monoclinic HfO$_{2}$ (P2$_{1}$/c, #14), C-for-O substitution next to interstitial Li ($\mathrm{C_{O}}$–$\mathrm{Li_{i}}$), charge 0, spin 1/2, on the O site with 4 Hf at a mean 2.20 Å, about C1 symmetry, nucleus: Li with 4 O at 1.83 to 2.16 Å, 1 C at 2.09 Å and 2 Hf at 2.44 to 2.55 Å, part of the defect, 2.09 Å from the atom with the most spin / hybrid DFT (HSE06) / smallest-magnitude principal component of the ⁷Li HFC tensor -0.52 MHz / ⁷Li principal hyperfine coupling constant of intermediate magnitude -5.19 MHz / A(⁷Li) principal value (largest in magnitude) -6.19 MHz
AlN, B-for-Al substitution next to a Li-for-Al substitution ($\mathrm{B_{Al}}$–$\mathrm{Li_{Al}}$), charge 0, spin 1, about C1 symmetry, nucleus: Li with 4 N at 1.89 to 2.33 Å, part of the defect, 2.33 Å from the atom with the most spin / hybrid DFT (HSE06) / smallest-magnitude principal component of the ⁷Li HFC tensor -5.11 MHz / ⁷Li principal hyperfine coupling constant of intermediate magnitude -5.27 MHz / A(⁷Li) principal value (largest in magnitude) -9.44 MHz